Q: What does r2SCAN with HSE06 band edges give for O_N in monoclinic Mg2NbN3 [C2/c, #15] (site 4e at 0 0.1 0.25, in the growth that favours it most) (remark: further charges may be stable)?
A: The ΔH_f (E_F = E_VBM + E_g/2) is 0.24 eV.

Q: What does r2SCAN with HSE06 band edges give for Ga on Zn's site in ZnGaAlO4 [Imma] (in the growth that favours it most)?
A: The ΔH_f (E_F = E_VBM + E_g/2) is -1.17 eV.